Calculated properties

- VNb4O12 in #1: r2SCAN+U and HSE06 (remark: signs depend on the cell's orientation) piezoelectric constant d21 -5.6 pC/N, piezoelectric constant d22 -15.5 pC/N, piezoelectric constant d23 7.9 pC/N, piezoelectric constant d24 5.4 pC/N, piezoelectric constant d25 1.9 pC/N, piezoelectric constant d26 1.9 pC/N
- Hf3ZrO8 in P1: r²SCAN (remark: signs depend on the cell's orientation) piezoelectric constant d21 -2.0 pC/N, piezoelectric constant d22 -1.7 pC/N, piezoelectric constant d23 -3.6 pC/N, piezoelectric constant d24 0.5 pC/N, piezoelectric constant d25 0.3 pC/N, piezoelectric constant d26 1.9 pC/N
- W4MgO12 in #1: r2SCAN+U and HSE06 (remark: signs depend on the cell's orientation) piezoelectric constant d31 -1.7 pC/N, piezoelectric constant d32 -4.5 pC/N, piezoelectric constant d33 4.4 pC/N, piezoelectric constant d34 -7.2 pC/N, piezoelectric constant d35 2.9 pC/N, piezoelectric constant d36 1.0 pC/N
- In2Li2GeSe6 in #9: r2SCAN+rVV10 and r2SCAN (remark: signs depend on the cell's orientation) piezoelectric constant d11 7.5 pC/N, piezoelectric constant d12 -4.9 pC/N, piezoelectric constant d13 0.1 pC/N, piezoelectric constant d15 7.2 pC/N, piezoelectric constant d24 9.7 pC/N, piezoelectric constant d26 -8.4 pC/N